Computed values

amorphous SiO2 with a surface OH density of 4.1 nm⁻², band of the umbrella of CH3 bonded to Si (mixed with the rock of CH3 bonded to N; 2 modes per cell) at the reacting site before the step O-H* + O-SiMe2(NMe2)* → (O)2SiMe2* + HNMe2 (earlier: SiMe2(NMe2)2 binds at O-H and loses NMe2 as HNMe2), 1.5 nm² cell by r²SCAN+rVV10 (remark: such values missed their lab check in r2SCAN+rVV10; one small patch, and a learned potential made the glass) → lowest harmonic normal-mode frequency within the band 1274 1/cm, harmonic frequency ω of the band's highest-frequency mode 1288 1/cm, harmonic wavenumber for polarization perpendicular to the surface 1286 1/cm, band position (harmonic, electric vector parallel to the surface) 1278 1/cm
p(2×2) buckled-dimer reconstruction of clean Si(100), band of the rock of CH3 bonded to C (mixed with the C-C stretch of CH3 bonded to C; rock of CH3 bonded to N; the 4th highest in wavenumber of 4 such; 2 modes per cell) at the reacting site after the step Hf(NEtMe)4 → Hf(NEtMe)3* + NEtMe*, 1.2 nm² cell by r²SCAN+rVV10 (remark: the product may have lower forms) → lowest harmonic normal-mode frequency within the band 896 1/cm, harmonic frequency ω of the band's highest-frequency mode 909 1/cm
hydroxyl-terminated monoclinic HfO2(-111) with 2.3 terminal and 2.3 bridged OH per nm², band of the Hf-O stretch of OH bonded to Hf (mixed with the torsion of OH bonded to Hf; 3 modes per cell), 1.3 nm² cell by r²SCAN+rVV10 (remark: such values missed their lab check in r2SCAN+rVV10) → lowest harmonic normal-mode frequency within the band 535 1/cm, harmonic frequency ω of the band's highest-frequency mode 542 1/cm
AlN(0001), with NH2 on three in four of the top Al atoms and NH3 on the rest, band of the antisymmetric deformation of NH3 bonded to Al (mixed with the scissor of NH2 bonded to Al; 7 modes per cell), 1.0 nm² cell by r²SCAN+rVV10 (remark: the slab has an unscreened polarization field) → lowest harmonic normal-mode frequency within the band 1633 1/cm, harmonic frequency ω of the band's highest-frequency mode 1680 1/cm, harmonic wavenumber for polarization perpendicular to the surface 1646 1/cm, band position (harmonic, electric vector parallel to the surface) 1652 1/cm
β-Si3N4(0001) functionalized with NH2 at 6.0/nm² and NH at 6.0/nm², band of the rock of NH2 bonded to Si (2 modes per cell) at the reacting site before the step N-H* + SiMe2(NMe2)2 → N-SiMe(NMe2)2* + CH4, 1.5 nm² cell by r²SCAN+rVV10 (remark: such values missed their lab check in r2SCAN+rVV10; less sure, as it couples to atoms that were held) → lowest harmonic normal-mode frequency within the band 876 1/cm, harmonic frequency ω of the band's highest-frequency mode 897 1/cm, harmonic wavenumber for polarization perpendicular to the surface 893 1/cm, band position (harmonic, electric vector parallel to the surface) 882 1/cm
Ge(110) covered with hydrogen except at the reacting site, band of the antisymmetric Ge-H stretch of GeH3 bonded to Ge (2 modes per cell) at the reacting site before the step GeH3* → GeH* + H2(g) (at two bonded surface atoms (Ge-GeH3 and Ge-H)), 1.4 nm² cell by r²SCAN+rVV10 → lowest harmonic normal-mode frequency within the band 2131 1/cm, harmonic frequency ω of the band's highest-frequency mode 2158 1/cm